RbTl₂CO₃F [P2₁/m, no. 11]; hybrid DFT (HSE06); mass density 5.990 g/cm³; avg. NN distance r_NN 1.968 Å; lattice parameter along the a axis 7.538 Å; cell length b 6.247 Å; length of lattice vector c 7.660 Å; lattice angle β of the conventional cell 118.2 °
RbTlPb₂Cl₆ [R3, no. 146]; hybrid DFT (HSE06); mass density 4.356 g/cm³; avg. NN distance r_NN 2.952 Å; lattice parameter along the a axis 7.875 Å; length of lattice vector c 19.52 Å; Rb-site bond length averaged over the 6 nearest neighbours 3.372 Å
PbAgBi [P6₃mc, no. 186]; DFT (r2SCAN); mass density 10.23 g/cm³; avg. NN distance r_NN 2.996 Å; lattice parameter along the a axis 4.903 Å; length of lattice vector c 8.175 Å; Pb-site bond length averaged over the 9 nearest neighbours 3.338 Å
zinc-blende GaN, under biaxial strain of +2% in the (110) plane; DFT (r2SCAN); mass density 5.900 g/cm³; avg. NN distance r_NN 1.962 Å; smallest first-neighbour distance of gallium 1.962 Å; maximum first-shell bond length around gallium 1.980 Å; strain along the (110) plane normal -0.988 % [experiment: unstrained GaN (zincblende, F-43m): density 6.095 g/cm³]
Zn₄Hg₂Se₄TeS [Cm, no. 8]; DFT (r2SCAN); mass density 6.250 g/cm³; avg. NN distance r_NN 2.481 Å; lattice parameter along the a axis 15.47 Å; cell length b 4.112 Å; length of lattice vector c 9.908 Å; lattice angle β of the conventional cell 106.3 °
MgPtCuPb [F4̄3m, no. 216]; DFT (r2SCAN); mass density 11.51 g/cm³; avg. NN distance r_NN 2.842 Å; lattice parameter along the a axis 6.563 Å; Pb-site bond length averaged over the 8 nearest neighbours 2.842 Å
ordered Ga₂Si₀.₅Ge₁.₅O₇ [R3̄m, no. 166]; DFT (r2SCAN); mass density 6.039 g/cm³; avg. NN distance r_NN 1.869 Å; lattice parameter along the a axis 6.726 Å; length of lattice vector c 15.77 Å; average first-shell bond length around the Ga site 2.201 Å
MoIrPt₈ [P4/m, no. 83]; DFT (r2SCAN); mass density 20.31 g/cm³; avg. NN distance r_NN 2.738 Å; lattice parameter along the a axis 6.215 Å; length of lattice vector c 3.914 Å; average distance d_avg from Ir to the 12 nearest atoms 2.787 Å; average distance d_avg from Mo to the 12 nearest atoms 2.745 Å
BaCu₂SiS₄ [I4̄2m, no. 121]; DFT (r2SCAN); mass density 4.203 g/cm³; avg. NN distance r_NN 2.320 Å; lattice parameter along the a axis 6.300 Å; length of lattice vector c 8.376 Å; Ba-site bond length averaged over the 4 nearest neighbours 3.052 Å
Ag3NbSe4 [P-43m]; DFT (r2SCAN); mass density 5.095 g/cm³; avg. NN distance r_NN 2.533 Å; lattice parameter along the a axis 6.203 Å; Nb-site bond length averaged over the 4 nearest neighbours 2.478 Å
Mg₂InSc₃Cu₆ [Immm, no. 71]; DFT (r2SCAN); mass density 5.870 g/cm³; avg. NN distance r_NN 2.721 Å; lattice parameter along the a axis 4.487 Å; cell length b 6.351 Å; length of lattice vector c 13.49 Å; average distance d_avg from Mg to the 8 nearest atoms 2.722 Å
Nb₂Zr₂C₃ [R3m, no. 160]; DFT (r2SCAN); mass density 7.046 g/cm³; avg. NN distance r_NN 2.233 Å; lattice parameter along the a axis 3.242 Å; length of lattice vector c 31.41 Å; average first-shell bond length around the Zr site 2.334 Å